an O vacancy near the interface of amorphous Al2O3 on bixbyite In2O3(001), 0.0 Å into the amorphous Al2O3 from interface 2, at a site bonded to 2 Al + 2 In by HSE06 hybrid DFT (remark: one site in one model; a metastable level; the defect moves or rebonds away from this site; a nearby site is lower; a lower state of another sort isn't counted; not converged with the cell's size; this method missed its lab check) → position of the +1/0 defect level above the bixbyite In2O3 valence band maximum 2.30 eV, transition level below conduction band of bixbyite In2O3 (+1/0) 0.30 eV, ε(+1/0) − E_VBM, a-Al2O3 1.83 eV, E_CBM(a-Al2O3) − ε(+1/0) 3.60 eV